Computed values

Crystal; System; Functional; Remark; Result
unstrained Si0.5Ge0.5(001) with an overlayer of SiO2; "Ge dangling bond (backed by two Si and one Ge) (charge 0; spin moment 1 μB; 0.5 Å into the Si0.5Ge0.5 from the interface; nearest its centre are Ge at 0.0 Å, Si at 2.4 Å and Si at 2.4 Å) in a stack"; PBEsol on HSE06 geometries; "atoms' shifts narrowly missed their lab check; one small model of the interface; the alloy is an ordered stand-in"; "Ge 2p ΔBE due to the defect (initial state, single atom, r = 3.7 Å from the defect centre) -0.02 eV; Si 2p ΔBE due to the defect (initial state, single atom, r = 3.8 Å from the defect centre) -0.02 eV; Si 2p ΔBE due to the defect (initial state, single atom, r = 3.9 Å from the defect centre) -0.01 eV; Si 2p ΔBE due to the defect (initial state, single atom, r = 4.0 Å from the defect centre) -0.01 eV; O 1s ΔBE due to the defect (initial state, single atom, r = 4.0 Å from the defect centre) -0.03 eV; mean defect-induced chemical shift of the silicon 2p binding energy (initial state, 2 atoms at 4.1 Å from the defect centre) 0.00 eV"
SiO2/Si0.75Ge0.25(001) strained to Si; "Si vacancy (charge -2; 4.8 Å into the Si0.75Ge0.25 from the interface; nearest its centre are Ge at 1.8 Å, Si at 2.1 Å and Si at 2.1 Å) in a stack"; PBEsol on HSE06 geometries; "atoms' shifts narrowly missed their lab check; one small model of the interface; the alloy is an ordered stand-in"; "Ge 2p ΔBE due to the defect (initial state, single atom, r = 1.8 Å from the defect centre) -0.99 eV; defect-induced Si 2p XPS binding energy shift in the initial-state approximation for the one atom of the lower-valued of 2 types located 2.1 Å from the center of the defect -0.50 eV; defect-induced Si 2p XPS binding energy shift in the initial-state approximation for the one atom of the higher-valued of 2 types located 2.1 Å from the center of the defect 0.14 eV; Si 2p ΔBE due to the defect (initial state, single atom, r = 2.2 Å from the defect centre) -0.69 eV; Si 2p ΔBE due to the defect (initial state, single atom, r = 3.1 Å from the defect centre) -0.64 eV; Si 2p ΔBE due to the defect (initial state, single atom, r = 3.6 Å from the defect centre) -0.41 eV"